Calculated properties

With r2SCAN+rVV10, we obtain for C$_4$H$_5$N$_2$SCl in Cmcm an abs(C$_Q$) for S of 32.5 MHz, a max. NQR freq. (S) of 18.7 MHz, an EFG tensor eigenvalue V$_{zz}$ for Cl of 5.43 ×10²¹ V/m², a Cl quadrupolar asymmetry parameter η$_Q$ of 0.26, an abs(C$_Q$) for Cl of 10.7 MHz and a max. NQR freq. (Cl) of 5.43 MHz. Calculations on C$_4$H$_9$Cl$_2$N$_3$Pt in C2/c with r2SCAN+rVV10 yield a H 1s PDOS per atom integrated over occupied states of 0.6, an occupied H 1s band centre relative to the VBM of -6.32 eV, a Cl 3p PDOS per atom integrated over occupied states of 5.5 and an occupied Cl 3p band centre relative to the VBM of -2.40 eV. Calculations on RhPt3Sn2 in Pmc21 with r2SCAN yield a V/N of 17 Å³ per atom. With r2SCAN+U, we obtain for CoSO$_4$ in I$\bar{4}$ an in-plane (ab) electron effective mass of 15 mₑ. With r2SCAN, we obtain for Ta$_2$Mo$_3$ in I4/mmm a DOS at the Fermi level (SOC included) of 0.55 per eV per atom. Calculations on MgPd2Al2 in P4/mbm with r2SCAN yield an optical dielectric constant (real part, 633 nm) of -2.8 and an ε″(633 nm) of 21. Calculations on CaAu$_4$Zn$_6$ in P$\bar{6}$m2 with r2SCAN yield a modulus of elasticity in shear of 13.6 GPa, an E of 38.9 GPa, a Poisson's ratio σ of 0.43, a theoretical density of 10.4 g/cc, a bulk modulus (K) of 97.9 GPa and an elastic anisotropy (universal index) of 0.39. Calculations on Au$_6$AlGe in I4/mmm with r2SCAN yield a plasma frequency of 6.35 eV, a Fermi-surface rms average of v$_F$ of 9.68 ×10⁵ m/s, a product of resistivity and mean free path of 12.4 ×10⁻¹⁶ Ω m², a lowest free-carrier plasma energy of 5.67 eV, a largest principal value of ω$_p$ of 6.67 eV and a resistivity scaling figure of merit ρλ for the best axis of 11.6 ×10⁻¹⁶ Ω m². With r2SCAN, we obtain for Ta3Ru5 in Pbam a Ta 5d partial density of states at the Fermi level per eV per Ta atom of 0.18 and a Ru 4d partial density of states at the Fermi level per eV per Ru atom of 0.36. With r2SCAN, we obtain for Pt$_5$AgP in P4/mmm a color coordinate L* of 84, a CIE a* of 1, a CIELAB b* of 7 and a CIELAB chroma C* of 7. With r2SCAN, we obtain for TiVMoGa in F$\bar{4}$3m a net spin moment of 0.1 μB/atom. Calculations on LaGa$_3$ in C2/m with r2SCAN yield an optical dielectric constant (real part, 633 nm) of 4.1 and an ε″(633 nm) of 27. With r2SCAN+rVV10, we obtain for Cs3Sm3PuS8 in R-3m a V/N of 32 Å³ per atom. With r2SCAN+rVV10, we obtain for K$_3$Sr$_2$Cl$_7$ in I4/mmm a V/N of 35 Å³ per atom. With r2SCAN+rVV10, we obtain for Rb$_3$LaU$_2$S$_6$ in C2/m a ΔE$_{hull}$ of 0.0 meV per atom, a cohesive energy per atom of 5.00 eV/atom and a theoretical density of 5.04 g/cc. Calculations on ScHfCuZn in P4mm with r2SCAN yield a bulk modulus K of 105 GPa. With r2SCAN, we obtain for NaAg$_2$RhF$_8$ in P$\bar{1}$ a formation energy per atom of -1.8 eV/atom. With r2SCAN, we obtain for LaMg$_2$Ag$_2$Sn$_2$ in R$\bar{3}$m a maximum ρλ over the transport axes of 24.5 ×10⁻¹⁶ Ω m². With r2SCAN, we obtain for La$_2$CuAg in Pmn2$_1$ an EFG tensor eigenvalue V$_{zz}$ for Cu of -4.70 ×10²¹ V/m², a Cu quadrupolar asymmetry parameter η$_Q$ of 0.29, an abs(C$_Q$) for Cu of 25.0 MHz, a max. NQR freq. (Cu) of 12.7 MHz, an EFG tensor eigenvalue V$_{zz}$ for Ag of -11.4 ×10²¹ V/m² and an Ag quadrupolar asymmetry parameter η$_Q$ of 0.19. With r2SCAN, we obtain for Mg$_5$Ga$_3$ in Cmmm a color coordinate L* of 91, a CIE a* of -1, a CIELAB b* of -1 and a CIELAB chroma C* of 1. Calculations on BaPtGe2Si in I4mm with r2SCAN yield a wavelength of the reflectance dip of 540 nm and a reflectance at the local minimum of the reflection spectrum of 45 %. With r2SCAN, we obtain for Ta4IrC2 in Cmcm a maximum ρλ over the transport axes of 22.9 ×10⁻¹⁶ Ω m². With r2SCAN+U, we obtain for MgFeV(P2O7)2 in P1 a V/N of 13 Å³ per atom. Calculations on Cr$_2$TeSe$_2$ in Immm with HSE06 yield a theoretical bandgap E$_g$ for a single spin orientation of 1.99 eV. With r2SCAN+rVV10, we obtain for La$_2$ZnInSe$_5$ in Cmc2$_1$ an EFG tensor eigenvalue V$_{zz}$ for Zn of 2.64 ×10²¹ V/m², a Zn quadrupolar asymmetry parameter η$_Q$ of 0.20, an abs(C$_Q$) for Zn of 7.79 MHz, a max. NQR freq. (Zn) of 2.32 MHz, an EFG tensor eigenvalue V$_{zz}$ for In of -2.97 ×10²¹ V/m² and an In quadrupolar asymmetry parameter η$_Q$ of 0.01. Calculations on Ba$_6$BiS$_2$I$_3$ in C2/m with r2SCAN+rVV10 yield a S 3p PDOS per atom integrated over occupied states of 5.4, a normalized first moment of the occupied S 3p projected density of states about E$_F$ of -4.02 eV, an I 5p PDOS per atom integrated over occupied states of 5.7 and a normalized first moment of the occupied I 5p projected density of states about E$_F$ of -5.50 eV. With r2SCAN+U, we obtain for Cs2LaPuO6 in Fm-3m a size of the spin moment per plutonium atom with spin-orbit interaction included of 1.19 μ_B. Calculations on Pb$_3$As$_2$Te$_2$S$_4$ in R$\bar{3}$m with HSE06 yield a theoretical min. direct gap of 0.61 eV, a bandgap calculated with spin–orbit coupling (SOC) of 0.42 eV and a theoretical direct gap E$_g$,dir with spin-orbit coupling included of 0.42 eV. Calculations on Cr$_6$Rh$_5$Pt in Immm with r2SCAN yield a formation energy per atom of -0.2 eV/atom. With r2SCAN+rVV10, we obtain for C12H13CdCl2N5 in P-1 a V/N of 10 Å³ per atom. With r2SCAN+U, we obtain for Co3(SeO3)3·H2O in P-1 a formation energy per atom of -1.1 eV/atom. With r2SCAN, we obtain for Co$_2$GaAl in P4/mmm an abs(C$_Q$) for Ga of 1.87 MHz, a max. NQR freq. (Ga) of 0.936 MHz, an EFG tensor eigenvalue V$_{zz}$ for Al of 0.57 ×10²¹ V/m², an Al quadrupolar asymmetry parameter η$_Q$ of 0.00, an abs(C$_Q$) for Al of 2.04 MHz and a max. NQR freq. (Al) of 0.611 MHz.